Simulation summary

* free-standing ZrO2 slab (parent phase: non-polar orthorhombic Pbcn, orientation: (010), cation layers: 8), indexed with a = 5.0 Å, b = 5.6 Å, c = 5.2 Å, no adsorbates: r2SCAN+rVV10 (remark: not checked against measurements; the Pbcn crystal isn't quite a minimum; it may have no barrier to the lower form; only metastable) surface stress along the cell's 5.03 Å edge (positive if tensile) 0.03 N/m, surface stress perpendicular to the cell's 5.03 Å edge (positive if tensile) -5.81 N/m, magnitude of the shear surface stress along the cell's 5.03 Å edge 0.01 N/m